Relaxed structures from a DFT study of these cases:
- C on O's site with added H near the interface of amorphous Al2O3 on amorphous In3GaZn2O8
- C on O's site near the interface of amorphous Al2O3 on amorphous In3GaZn2O8

They can include metastable forms and reference structures, such as a clean host or a free molecule. Learned potentials proposed many of the starting structures, and made any amorphous part.

A periodic cell (Al52CGa10HIn30O157Zn20, charge +3), relaxed in r2SCAN:
271
Lattice="11 0 0 0 11 0 0 0 26.1985" pbc="T T T"
O 0.352 10.152 0.186
In 8.304 3.451 0.308
O 7.545 9.448 0.278
Zn 3.564 0.367 0.632
Zn 6.869 0.216 0.682
In 2.539 3.689 0.665
O 5.566 7.147 0.701
Ga 5.715 5.229 1.022
O 9.11 5.178 1
In 3.477 7.479 1.085
In 9.415 9.239 1.126
O 5.997 3.172 1.154
In 10.872 6.263 1.219
O 1.329 7.82 1.191
Zn 0.025 2.168 1.546
O 3.829 5.235 1.497
O 3.34 9.699 1.547
O 9.152 2.131 1.664
O 3.458 1.934 1.867
Zn 1.411 9.749 1.963
O 5.992 0.007 2.426
O 1.306 3.342 2.439
O 9.361 7.512 2.394
O 0.909 0.611 2.64
Zn 8.396 5.59 2.727
In 5.436 2.033 2.769
O 6.424 5.567 2.8
O 9.016 10.442 2.795
O 3.769 7.591 3.269
In 4.501 9.643 3.27
Ga 2.352 1.625 3.36
Zn 4.156 4.913 3.404
O 0.437 6.265 3.43
Zn 8.941 2.52 3.51
O 0.421 9.231 3.76
Ga 10.512 10.911 3.758
O 9.386 4.353 3.941
Zn 2.166 6.89 3.863
O 7.217 1.846 3.97
Ga 10.157 7.59 4.078
O 3.556 0.28 4.235
In 0.587 4.232 4.231
In 7.38 10.631 4.232
O 4.72 3.317 4.251
O 6.093 8.953 4.421
In 6.41 6.856 4.495
O 2.646 5.197 4.691
O 10.16 1.41 4.76
O 1.849 2.486 4.925
O 8.482 7.018 4.989
Zn 1.202 9.043 5.57
In 6.347 2.699 5.686
O 6.832 4.783 5.668
O 8.956 10.068 5.684
O 10.826 7.755 5.849
Zn 4.304 0.451 6.001
In 8.903 4.859 5.985
O 6.435 0.485 6.056
In 3.136 3.827 6.135
O 10.983 4.533 6.226
O 5.182 6.733 6.154
Zn 1.307 1.419 6.414
In 9.217 0.955 6.601
O 4.467 2.297 6.665
O 1.608 10.468 6.66
O 8.259 2.838 6.824
O 2.597 7.799 6.868
In 8.886 8.284 6.877
Zn 0.305 6.208 7.111
Zn 5.87 5.281 7.273
In 4.894 8.332 7.278
O 9.331 6.296 7.61
C 2.052 6.955 7.622
O 4.438 10.319 7.615
O 2.001 2.822 7.694
O 10.95 1.049 7.829
O 7.03 8.713 7.951
O 4.142 4.699 8.054
In 6.49 10.893 8.115
Ga 0.605 10.285 8.21
O 8.4 0.601 8.54
H 2.659 6.694 8.507
O 10.161 9.13 8.604
In 3.913 2.592 8.726
O 5.922 1.81 8.94
In 7.75 2.829 8.916
O 6.813 4.833 8.945
In 0.402 2.906 9.12
Zn 8.63 5.583 9.254
O 4.58 8.064 9.339
O 9.518 3.816 9.611
O 1.686 9.799 9.64
In 3.95 10.126 9.794
O 3.252 1.059 9.97
In 4.782 5.295 10.039
Ga 10.118 8.145 10.219
In 6.601 8.272 10.155
O 6.099 10.331 10.245
O 8.495 7.234 10.348
In 9.155 0.216 10.432
O 1.849 3.732 10.379
O 10.845 1.378 10.528
Zn 2.109 8.046 10.569
O 4.582 3.323 10.717
O 0.474 7.042 10.688
Zn 1.53 0.482 10.765
Zn 5.875 1.772 10.953
O 7.874 1.802 10.968
O 3.148 6.396 11.021
O 6.023 6.465 11.251
O 9.812 9.545 11.476
Ga 2.994 2.847 11.636
O 3.304 9.257 11.743
In 1.418 5.347 11.814
In 9.246 2.984 11.943
Zn 7.918 6.364 12.127
In 4.478 7.423 12.345
O 2.151 1.355 12.371
O 10.866 4.048 12.414
O 7.94 4.536 12.564
O 6.154 8.703 12.573
O 5.243 1.286 12.71
Zn 5.706 10.493 12.793
O 2.915 4.2 12.857
O 10.007 1.394 13.286
Ga 9.912 8.993 13.286
O 8.625 7.649 13.405
Ga 0.829 1.469 13.626
O 0.614 8.408 13.681
In 2.458 9.496 13.663
O 0.914 5.72 13.989
O 3.418 7.591 14.03
Ga 5.867 2.129 14.22
O 5.668 3.962 14.224
Al 10.965 4.284 14.152
Al 7.525 4.264 14.269
O 7.693 2.449 14.424
Zn 3.821 4.528 14.424
In 7.099 8.512 14.571
O 1.304 10.973 14.57
O 0.907 2.921 14.734
O 6.383 10.481 14.664
O 9.396 9.955 14.795
O 9.411 4.561 14.944
Al 0.732 7.136 14.93
In 9.12 1.11 15.224
O 7.26 5.771 15.316
O 3.06 9.437 15.716
O 10.17 7.297 15.8
O 5.229 1.609 15.916
O 4.028 5.822 15.926
Al 8.955 5.996 15.933
Al 3.625 7.682 15.885
O 5.604 7.728 15.927
O 1.893 6.939 16.211
Al 6.132 0.1 16.284
O 2.986 3.578 16.267
Al 9.742 8.999 16.296
Al 1.805 10.563 16.281
Al 5.757 5.895 16.388
Al 1.191 2.69 16.508
O 8.056 8.511 16.603
O 10.354 2.113 16.688
Al 2.336 5.243 16.698
O 7.808 0.438 16.792
O 2.025 1.19 16.867
Al 4.516 2.914 16.947
O 0.261 9.756 16.926
O 0.608 4.367 17.03
O 5.728 4.218 17.201
Al 9.749 3.613 17.443
O 5.475 9.889 17.381
O 8.858 5.187 17.494
Al 6.524 8.324 17.486
O 8.014 2.919 17.851
O 3.829 7.804 17.854
O 6.603 6.456 17.959
Al 7.246 4.497 18.118
O 2.558 10.299 18.198
Al 4.064 9.46 18.339
Al 7.886 1.263 18.354
O 4.166 2.072 18.43
O 2.51 5.353 18.448
Al 2.499 1.177 18.7
Al 0.797 9.659 18.669
O 1.386 2.625 18.795
Al 2.678 7.015 18.939
Al 1.079 4.424 19.103
O 6.433 0.647 19.172
O 10.157 3.543 19.232
O 1.295 8.045 19.166
O 6.802 8.606 19.241
O 10.117 9.13 19.267
O 9.295 0.924 19.374
Al 10.852 1.896 19.549
O 10.998 5.794 19.489
O 0.762 0.254 19.555
Al 7.192 6.876 19.688
Al 5.024 1.599 19.932
O 7.479 4.799 19.877
Al 10.638 7.488 19.935
Al 9.404 5.094 20.038
O 8.892 6.867 20.084
O 4.503 9.426 20.133
Al 6.349 10.056 20.288
Al 9.436 10.387 20.256
O 3.321 0.931 20.384
O 3.401 6.841 20.532
O 5.848 2.918 20.911
O 1.811 4.358 20.895
O 5.9 6.461 20.859
O 7.937 10.241 21.084
O 0.401 1.951 21.284
Al 6.083 4.716 21.29
Al 4.783 7.827 21.271
O 5.531 0.435 21.401
Al 0.914 0.229 21.455
O 2.05 9.867 21.55
Al 3.753 10.537 21.467
Al 2.919 5.548 21.619
O 0.137 7.47 21.649
O 9.771 4.705 21.745
O 10.38 10.424 21.724
O 6.114 8.828 21.972
Al 1.358 3.137 22.086
Al 6.386 1.798 22.23
O 4.339 4.645 22.203
Al 1.69 8.191 22.391
Al 0.137 5.802 22.591
O 3.608 8.295 22.59
Al 7.54 9.522 22.638
O 8.088 2.191 22.672
O 7.142 4.829 22.806
O 1.909 6.354 22.809
Al 8.7 3.918 22.91
O 2.772 2.445 22.956
O 3.937 10.919 23.296
O 0.978 0.465 23.409
O 0.703 4.095 23.361
Al 10.416 9.97 23.4
Al 4.094 3.475 23.517
O 8.961 8.855 23.463
O 7.02 10.974 23.639
O 5.543 2.445 23.669
Al 2.62 0.913 23.836
O 0.73 8.845 23.877
O 10.117 5.997 24.014
Al 8.327 1.218 24.179
Al 6.537 5.726 24.231
O 4.986 6.41 24.164
Al 4.097 7.866 24.206
Al 5.359 10.731 24.326
O 9.767 0.269 24.525
Al 9.257 7.396 24.478
O 9.27 3.518 24.557
Al 10.976 4.011 24.942
O 7.553 7.067 24.866
O 5.335 9.05 24.856
Al 0.459 0.681 25.264
O 3.966 3.424 25.312
O 2.77 8.017 25.344
O 2.28 0.778 25.515
O 7.423 1.755 25.609
Al 5.659 2.62 25.565
O 6.53 4.552 25.56
Al 1.016 8.508 25.632
O 5.174 0.758 25.776
O 0.307 2.385 25.801
Al 6.526 8.166 25.841
O 10.23 7.852 25.897
O 0.935 4.926 26.163

A periodic cell (Al52CGa10HIn30O157Zn20, charge +3), relaxed in r2SCAN:
271
Lattice="11 0 0 0 11 0 0 0 26.1985" pbc="T T T"
O 0.35 10.146 0.221
In 8.306 3.448 0.318
O 7.556 9.425 0.283
In 2.556 3.679 0.622
O 5.616 7.078 0.639
Zn 3.567 0.291 0.693
Zn 6.853 0.171 0.779
O 9.22 5.141 1.014
Ga 5.74 5.181 1.037
In 3.534 7.434 1.094
In 9.414 9.217 1.15
O 5.986 3.131 1.187
O 1.378 7.836 1.208
In 10.951 6.28 1.291
O 3.857 5.18 1.41
Zn 0.028 2.266 1.533
O 9.172 2.167 1.695
O 3.316 9.665 1.714
O 3.403 1.951 1.808
Zn 1.364 9.74 2.006
O 9.396 7.504 2.44
O 1.31 3.398 2.467
O 5.942 10.981 2.502
O 0.878 0.641 2.644
Zn 8.437 5.666 2.684
In 5.324 2.014 2.821
O 6.506 5.586 2.813
O 8.911 10.496 2.75
O 4.072 7.267 3.16
Ga 2.284 1.722 3.304
Zn 4.191 5.16 3.372
Zn 8.924 2.632 3.511
O 0.565 6.44 3.52
In 4.343 9.587 3.506
Ga 10.407 0.005 3.691
O 0.247 9.318 3.773
O 7.182 1.953 3.945
O 9.433 4.45 3.972
Zn 2.354 7.097 4.122
O 3.732 0.605 4.196
O 4.724 3.492 4.241
In 0.625 4.396 4.233
Ga 10.208 7.661 4.154
In 7.318 10.678 4.228
In 6.411 6.916 4.516
O 6.027 9.015 4.604
O 2.633 5.252 4.709
O 10.082 1.459 4.756
O 1.764 2.502 4.915
O 8.537 7.135 5.059
O 3.001 8.711 5.104
Zn 1.186 9.24 5.523
In 6.439 2.941 5.617
O 8.891 10.096 5.712
O 6.896 5.004 5.753
In 3.175 3.73 5.923
Zn 4.477 0.705 5.957
In 8.986 4.973 6.008
O 10.928 7.834 6.017
O 6.522 0.626 6.087
O 0.053 4.62 6.284
O 5.222 6.886 6.293
Zn 1.236 1.439 6.41
In 9.109 1.008 6.569
H 2.736 6.769 6.649
O 4.67 2.619 6.77
O 8.262 2.959 6.845
In 4.259 8.587 6.792
O 1.552 10.546 6.802
In 8.909 8.349 6.945
Zn 0.335 6.288 7.246
Zn 6.108 5.708 7.407
C 2.375 6.186 7.53
O 4.389 10.53 7.528
O 2.098 2.777 7.663
O 9.34 6.337 7.696
O 10.853 1.178 7.841
O 3.154 5.277 7.873
In 6.451 10.751 8.078
O 7.151 8.686 8.18
Ga 0.534 10.402 8.298
O 8.331 0.597 8.51
In 3.889 2.383 8.714
O 10.097 9.244 8.715
O 3.718 8.181 8.799
In 7.699 2.762 8.908
O 5.903 1.698 8.963
O 6.662 4.845 8.985
In 0.399 2.932 9.089
Zn 8.691 5.583 9.339
O 9.441 3.798 9.603
Zn 2.258 7.287 9.575
O 1.474 9.873 9.799
In 3.702 10.053 9.772
O 3.148 1.039 10.063
O 5.851 10.223 10.155
In 9.199 0.172 10.337
Ga 10.327 8.182 10.274
In 6.886 8.397 10.307
O 1.832 3.715 10.375
In 5.061 5.105 10.482
O 0.639 6.942 10.514
O 8.702 7.205 10.463
O 10.768 1.475 10.567
O 4.557 3.185 10.614
Zn 1.395 0.469 10.894
Zn 5.888 1.465 10.927
O 7.873 1.711 10.96
O 3.355 6.325 10.978
O 6.143 6.623 11.252
O 9.841 9.551 11.513
Ga 2.969 2.749 11.603
In 1.501 5.343 11.824
In 9.276 2.93 11.893
O 3.628 9.555 11.951
Zn 8.094 6.342 12.207
In 4.505 7.586 12.291
O 2.094 1.343 12.436
O 10.836 4.116 12.362
O 7.886 4.495 12.477
O 6.296 8.786 12.533
O 5.168 1.318 12.689
O 3.011 4.167 12.776
Zn 5.357 10.441 12.85
O 9.995 1.421 13.33
Ga 9.915 9.022 13.321
O 8.665 7.649 13.477
Ga 0.801 1.452 13.709
O 0.602 8.378 13.677
In 2.418 9.479 13.664
O 0.966 5.699 13.976
O 3.438 7.573 13.988
O 5.65 3.964 14.149
Al 10.96 4.288 14.103
Ga 5.838 2.123 14.193
Al 7.503 4.253 14.216
O 7.66 2.449 14.419
Zn 3.806 4.524 14.414
In 7.103 8.576 14.567
O 1.251 10.933 14.607
O 0.915 2.954 14.734
O 6.24 10.478 14.659
O 9.395 4.592 14.842
O 9.37 9.963 14.822
Al 0.728 7.11 14.93
In 9.079 1.128 15.243
O 7.244 5.747 15.284
O 3.044 9.413 15.704
O 10.172 7.276 15.808
O 5.196 1.623 15.9
O 4.031 5.81 15.914
Al 8.941 5.978 15.891
Al 3.632 7.669 15.867
O 5.608 7.724 15.916
O 1.898 6.924 16.198
Al 6.071 0.102 16.287
O 2.98 3.574 16.271
Al 9.741 8.978 16.313
Al 1.801 10.537 16.308
Al 5.764 5.886 16.373
Al 1.19 2.69 16.515
O 8.05 8.512 16.602
O 10.35 2.116 16.675
Al 2.335 5.236 16.709
O 7.758 0.435 16.778
O 2.017 1.179 16.87
Al 4.508 2.912 16.957
O 0.256 9.728 16.951
O 0.607 4.355 17.056
O 5.732 4.205 17.186
O 8.852 5.149 17.442
O 5.458 9.876 17.392
Al 9.752 3.591 17.479
Al 6.519 8.312 17.486
O 8.017 2.89 17.872
O 6.614 6.438 17.946
O 3.83 7.783 17.856
Al 7.252 4.476 18.106
O 2.558 10.278 18.195
Al 7.878 1.23 18.361
O 4.175 2.057 18.439
Al 4.062 9.433 18.362
O 2.515 5.337 18.457
Al 2.504 1.158 18.711
Al 0.8 9.631 18.692
O 1.387 2.603 18.81
Al 2.697 6.993 18.961
Al 1.089 4.404 19.123
O 6.438 0.609 19.186
O 1.309 8.019 19.188
O 6.808 8.58 19.241
O 10.154 3.519 19.259
O 10.128 9.101 19.297
O 9.303 0.89 19.368
O 0 5.766 19.512
O 0.771 0.23 19.573
Al 10.857 1.87 19.572
Al 7.199 6.848 19.687
Al 5.037 1.564 19.944
O 7.494 4.776 19.867
Al 10.648 7.461 19.962
Al 9.407 5.07 20.078
O 8.897 6.843 20.102
O 4.507 9.387 20.148
Al 6.359 10.014 20.311
Al 9.448 10.365 20.278
O 3.338 0.892 20.384
O 3.422 6.804 20.548
O 5.883 2.871 20.922
O 1.822 4.332 20.911
O 5.913 6.421 20.859
O 7.949 10.217 21.101
O 0.409 1.929 21.302
Al 6.098 4.676 21.299
Al 4.803 7.788 21.291
O 5.539 0.391 21.414
Al 0.923 0.208 21.48
Al 3.767 10.501 21.49
Al 2.944 5.512 21.638
O 2.058 9.845 21.569
O 0.153 7.436 21.675
O 10.389 10.404 21.749
O 9.776 4.687 21.784
O 6.147 8.787 21.966
Al 1.376 3.106 22.108
Al 6.416 1.739 22.242
O 4.357 4.583 22.198
Al 1.711 8.168 22.416
Al 0.176 5.771 22.61
O 3.628 8.285 22.599
O 8.114 2.139 22.7
Al 7.567 9.48 22.656
O 7.154 4.779 22.812
O 1.944 6.335 22.824
Al 8.706 3.862 22.928
O 2.785 2.389 22.959
O 3.954 10.884 23.32
O 0.983 0.439 23.434
O 0.734 4.078 23.375
Al 10.446 9.963 23.433
Al 4.128 3.403 23.508
O 8.997 8.827 23.486
O 5.569 2.369 23.681
O 7.035 10.934 23.652
Al 2.631 0.867 23.868
O 0.755 8.822 23.903
O 10.208 5.965 24.077
O 5.021 6.387 24.105
Al 8.324 1.167 24.22
Al 6.562 5.688 24.241
Al 4.13 7.84 24.213
Al 5.377 10.704 24.356
Al 9.312 7.365 24.505
O 9.784 0.255 24.562
O 9.283 3.525 24.578
O 5.377 9.013 24.849
Al 10.971 4.098 24.95
O 7.601 7.024 24.855
Al 0.471 0.686 25.305
O 3.991 3.367 25.29
O 2.817 8.024 25.368
O 2.295 0.705 25.546
O 7.432 1.717 25.648
Al 5.666 2.565 25.599
O 6.559 4.51 25.571
Al 1.049 8.505 25.663
O 5.177 0.702 25.824
O 0.362 2.415 25.801
Al 6.571 8.129 25.83
O 10.26 7.84 25.932
O 0.976 4.956 26.18

A periodic cell (Al52CGa10HIn30O157Zn20, charge +4, net moment 1 μB), relaxed in r2SCAN:
271
Lattice="11 0 0 0 11 0 0 0 26.1985" pbc="T T T"
O 0.326 10.116 0.192
In 8.288 3.453 0.326
O 7.546 9.463 0.28
Zn 3.567 0.352 0.646
Zn 6.876 0.235 0.698
In 2.544 3.689 0.712
O 5.541 7.153 0.715
Ga 5.707 5.23 1.039
O 9.08 5.183 1.008
In 3.45 7.462 1.104
In 9.409 9.218 1.14
O 5.973 3.171 1.16
In 10.859 6.231 1.227
O 1.306 7.797 1.188
O 3.821 5.237 1.515
O 3.326 9.676 1.548
Zn 0.018 2.123 1.581
O 9.145 2.118 1.656
O 3.439 1.919 1.871
Zn 1.402 9.723 1.986
O 5.977 0.005 2.42
O 1.282 3.335 2.437
O 9.363 7.499 2.393
O 0.902 0.585 2.658
In 5.42 2.027 2.781
O 6.412 5.568 2.81
Zn 8.388 5.576 2.752
O 9.012 10.435 2.798
O 3.751 7.582 3.281
In 4.5 9.626 3.269
Ga 2.35 1.591 3.377
Zn 4.178 4.939 3.434
O 0.432 6.242 3.426
Zn 8.938 2.505 3.511
O 0.42 9.209 3.766
Ga 10.497 10.881 3.793
O 9.383 4.337 3.946
Zn 2.153 6.878 3.892
O 7.209 1.839 3.964
Ga 10.163 7.572 4.081
O 3.568 0.27 4.237
In 0.586 4.214 4.243
In 7.38 10.627 4.236
O 4.721 3.321 4.257
O 6.099 8.947 4.412
In 6.422 6.855 4.513
O 2.643 5.187 4.699
O 10.156 1.407 4.76
O 1.852 2.473 4.926
O 8.492 7.008 4.987
Zn 1.209 9.023 5.584
In 6.354 2.693 5.689
O 6.838 4.78 5.669
O 8.987 10.062 5.67
O 10.84 7.73 5.849
Zn 4.316 0.439 6.007
In 8.908 4.847 5.995
O 6.455 0.475 6.062
In 3.145 3.816 6.136
O 10.985 4.514 6.237
O 5.181 6.728 6.156
Zn 1.318 1.412 6.423
In 9.223 0.948 6.609
O 4.477 2.285 6.664
O 1.614 10.46 6.657
O 8.263 2.832 6.828
O 2.601 7.786 6.881
In 8.903 8.279 6.88
Zn 0.312 6.19 7.121
Zn 5.876 5.275 7.274
In 4.898 8.323 7.286
O 9.337 6.288 7.611
C 2.058 6.94 7.633
O 4.45 10.313 7.62
O 2.012 2.816 7.696
O 10.96 1.043 7.832
O 7.041 8.708 7.948
O 4.149 4.693 8.052
In 6.502 10.886 8.123
Ga 0.614 10.278 8.211
H 2.663 6.68 8.519
O 8.411 0.595 8.55
O 10.176 9.116 8.597
In 3.926 2.589 8.723
O 5.931 1.805 8.942
In 7.757 2.828 8.918
O 6.819 4.831 8.947
In 0.41 2.909 9.114
Zn 8.633 5.584 9.257
O 4.589 8.058 9.346
O 9.524 3.818 9.622
O 1.695 9.8 9.643
In 3.96 10.128 9.796
O 3.259 1.061 9.97
In 4.786 5.301 10.036
Ga 10.128 8.144 10.219
In 6.613 8.266 10.153
O 6.109 10.324 10.253
O 1.84 3.74 10.386
O 8.505 7.232 10.355
In 9.16 0.227 10.451
O 10.85 1.391 10.534
Zn 2.121 8.046 10.564
O 4.586 3.328 10.714
O 0.483 7.049 10.707
Zn 1.535 0.488 10.757
Zn 5.881 1.785 10.953
O 7.879 1.816 10.975
O 3.155 6.398 11.027
O 6.033 6.46 11.254
O 9.82 9.545 11.478
Ga 2.996 2.851 11.627
O 3.32 9.259 11.742
In 1.424 5.354 11.824
In 9.263 3.008 11.925
Zn 7.925 6.366 12.132
In 4.489 7.427 12.342
O 2.159 1.358 12.366
O 10.858 4.091 12.44
O 7.971 4.548 12.605
O 6.169 8.7 12.576
O 5.252 1.289 12.705
Zn 5.72 10.495 12.771
O 2.916 4.199 12.855
O 10.011 1.411 13.274
Ga 9.925 8.986 13.281
O 8.643 7.64 13.422
Ga 0.833 1.479 13.611
In 2.464 9.502 13.65
O 0.624 8.404 13.694
O 0.948 5.711 14.046
O 3.425 7.601 14.03
Ga 5.876 2.132 14.209
O 5.677 3.967 14.241
Al 10.971 4.292 14.178
Al 7.532 4.263 14.296
O 7.698 2.453 14.443
Zn 3.833 4.544 14.405
In 7.113 8.527 14.562
O 1.3 10.976 14.55
O 0.909 2.919 14.737
O 6.393 10.49 14.654
O 9.4 9.959 14.785
O 9.438 4.543 15.037
Al 0.75 7.146 14.952
In 9.135 1.113 15.209
O 7.279 5.767 15.344
O 3.071 9.454 15.712
O 10.19 7.308 15.827
O 5.239 1.617 15.909
O 4.035 5.834 15.918
Al 3.64 7.701 15.873
O 5.618 7.739 15.925
Al 8.964 6.02 15.965
O 1.909 6.964 16.242
Al 1.808 10.577 16.249
Al 6.145 0.111 16.27
O 2.991 3.588 16.262
Al 9.748 9.015 16.287
Al 5.762 5.908 16.385
Al 1.203 2.689 16.503
O 8.069 8.511 16.606
O 10.368 2.106 16.695
Al 2.356 5.253 16.681
O 7.822 0.443 16.784
O 2.054 1.193 16.848
Al 4.529 2.931 16.922
O 0.271 9.776 16.912
O 0.619 4.372 17.044
O 5.729 4.237 17.205
Al 9.751 3.63 17.391
O 5.494 9.908 17.383
O 8.881 5.226 17.546
Al 6.532 8.337 17.482
O 8.021 2.945 17.826
O 3.849 7.828 17.845
O 6.606 6.47 17.966
Al 7.247 4.519 18.113
O 2.566 10.315 18.213
Al 7.896 1.286 18.331
Al 4.076 9.482 18.328
O 4.183 2.097 18.412
O 2.512 5.359 18.442
Al 0.806 9.681 18.645
Al 2.532 1.196 18.67
O 1.39 2.608 18.775
Al 2.68 7.033 18.89
Al 1.073 4.405 19.056
O 1.281 8.048 19.138
O 6.446 0.679 19.166
O 10.171 3.551 19.198
O 6.811 8.62 19.245
O 10.105 9.136 19.228
O 9.29 0.935 19.37
Al 10.852 1.895 19.525
O 0.024 5.789 19.539
O 0.743 0.243 19.563
Al 7.19 6.889 19.688
Al 10.624 7.49 19.819
Al 5.042 1.643 19.913
O 7.477 4.818 19.878
Al 9.393 5.071 20.002
O 8.909 6.87 20.08
O 4.51 9.455 20.134
Al 9.436 10.392 20.237
Al 6.357 10.087 20.267
O 3.329 0.98 20.366
O 3.407 6.865 20.487
O 5.838 2.956 20.918
O 1.804 4.312 20.861
O 5.903 6.484 20.873
O 7.941 10.244 21.081
O 0.382 1.947 21.278
Al 6.084 4.741 21.299
Al 4.774 7.846 21.272
Al 0.907 0.231 21.442
O 5.54 0.473 21.387
Al 3.789 10.612 21.437
Al 2.902 5.533 21.5
O 2.091 9.898 21.549
O 0.128 7.511 21.616
O 9.749 4.646 21.711
O 10.402 10.359 21.701
O 6.081 8.856 21.995
Al 1.353 3.121 22.079
Al 6.372 1.833 22.24
O 4.282 4.67 22.202
Al 1.733 8.303 22.421
Al 0.017 5.696 22.584
O 1.73 6.399 22.58
O 3.578 8.212 22.622
Al 7.52 9.544 22.637
O 8.071 2.21 22.692
O 7.126 4.845 22.822
Al 8.682 3.935 22.945
O 2.75 2.44 22.975
O 3.946 10.915 23.272
O 0.962 0.454 23.394
O 0.701 4.111 23.366
O 8.948 8.874 23.449
Al 10.4 9.99 23.4
Al 4.066 3.493 23.53
O 7.008 10.984 23.646
O 5.521 2.474 23.671
Al 2.613 0.886 23.829
O 9.947 6.021 23.894
O 0.719 8.848 23.865
Al 8.317 1.226 24.192
O 4.946 6.37 24.19
Al 4.103 7.849 24.245
Al 6.518 5.734 24.256
Al 5.35 10.731 24.334
O 9.761 0.274 24.525
Al 9.196 7.422 24.479
O 9.302 3.489 24.571
O 7.503 7.099 24.878
O 5.309 9.052 24.879
Al 0.018 3.878 24.976
Al 0.468 0.623 25.282
O 3.938 3.424 25.324
O 2.732 7.96 25.33
O 2.284 0.666 25.497
O 7.408 1.766 25.613
Al 5.637 2.624 25.574
O 6.53 4.555 25.575
Al 0.991 8.481 25.64
O 5.162 0.765 25.773
O 0.353 2.315 25.824
O 10.218 7.822 25.874
Al 6.505 8.188 25.881
O 0.914 4.892 26.146
